Computed values

Task: estimate the DFT-r2SCAN result for Pm8Al3N6 [P21/m].
Answer: shear modulus μ 73 GPa and elastic modulus 180 GPa

Task: estimate the DFT (LDA) result for the scandium copper phosphide ScCu4P2 [P4_2/mnm].
Answer: average volume per atom 12.6 A^3/atom

Q: What does DFT-r2SCAN give for Be2GeSi5As4 [Cm]?
A: The formation enthalpy is -0.17 eV per atom.

Q: What does DFT-r2SCAN give for the (112) facet of intermetallic Rh3Pt2Ga2 [Ibam]?
A: The r2SCAN E_ads(H2O, molecular) is -0.69 eV.

Task: estimate the r2SCAN+rVV10 result for Cs3Sc8Zr4O8N8 [Cm].
Answer: formation enthalpy -2.66 eV per atom

Task: estimate the DFT-r2SCAN result for intermetallic Y3Pt [Pnma].
Answer: largest site-resolved magnetic moment 0.06 μ_B, μ_0M_s 0.06 T, Fermi-level spin polarization magnitude 15 % and energy change from FM to the most stable non-FM ordering 8 meV per magnetic atom

Task: estimate the DFT-r2SCAN result for Ag2Hg2SiSe3S2 [P1].
Answer: formation enthalpy -0.33 eV per atom

Task: estimate the DFT-HSE06 result for CaSi4O9 [P21/c].
Answer: theoretical band gap 6.49 eV

Measurements on ZnGeP2 (chalcopyrite, I-42d) find a density of 4.175 g/cm³.
Q: What does r2SCAN+rVV10 give for zinc germanium phosphide (ZnGeP2) [P-4m2]?
A: The mass per unit volume is 4.21 g cm⁻³ and the E_coh is 3.47 eV per atom.

Task: estimate the r2SCANh result for the indium osmium molybdenum oxide In16OsMo7O48 [Cmmm].
Answer: average volume per atom 12.2 A^3/atom

Task: estimate the DFT-r2SCAN result for the tantalum iridium germanide TaIrGe [F-43m].
Answer: shear modulus μ 85.8 GPa and elastic modulus 227 GPa

Q: What does DFT-r2SCAN give for Zr30CoIn4CBi18 [P31m]?
A: The magnetic moment is 0.00 μ_B/atom.